- HfO2(010) slab (P2_12_12), 10.3 Å film: LDA calculated band gap 2.48 eV [measured: bulk HfO2 (amorphous): band gap 5.7 eV (electron energy loss spectroscopy)]